We ran PET-OMAD-S (machine-learned potential) on AlWN (P4/nmm) and found that its lowest zone-center optical phonon frequency (negative if imaginary) is 86.38 1/cm. We ran PET-OMAD-S (machine-learned potential) on Ta2NbTi2C5 (Imm2) and found that its lowest zone-center optical phonon frequency (negative if imaginary) is 110.5 1/cm. We ran DFT (PBE) on marcasite-type osmium diphosphide (+1.6% uniaxial strain along [010]) and found that its lowest zone-center optical phonon frequency (negative if imaginary) is 150.5 1/cm. We ran MACE-MPA-0 (machine-learned potential) on NiPd5Ge2Si (Pm) and found that its lowest zone-center optical phonon frequency (negative if imaginary) is 32.53 1/cm. When SnSi5 (P3m1) is calculated with DFT (LDA), the lowest zone-center optical phonon frequency (negative if imaginary) is 65.36 1/cm. When D022 titanium trialuminide is calculated with EAM (force field) (remark: doubtful: it relaxed to a cell whose proportions differ from the given one's by over 8%), the lowest zone-center optical phonon frequency (negative if imaginary) is 159.5 1/cm. We ran MACE-MPA-0 (machine-learned potential) on BiAuAsCl (R3m) (remark: doubtful: it relaxed to a cell whose proportions differ from the given one's by over 8%) and found that its lowest zone-center optical phonon frequency (negative if imaginary) is 54.12 1/cm. We ran DFT (PBE) on zinc-blende SiGe (F-43m) (+1.6% biaxial strain in the (110) plane, other dimensions held) and found that its lowest zone-center optical phonon frequency (negative if imaginary) is 381.9 1/cm.